Simulation summary

Crystal & Space group & System & Method & Result \\
\hline
wurtzite GaAs & P63mc & copper atom occupying a gallium lattice site, 1 out of 18 & r2SCAN & unit-cell parameter a 3.974 Å; lattice parameter c 6.594 Å; mean dopant-site bond length (CN = 4) 2.366 Å; ΔV/V (per-atom volumes) -0.841 % \\
YC3O6H3 & R3m & neutral H vacancy, 26-atom cell & MVS & total spin magnetic moment of the cell 1.001 μB; maximum site-projected spin moment 0.360 μB \\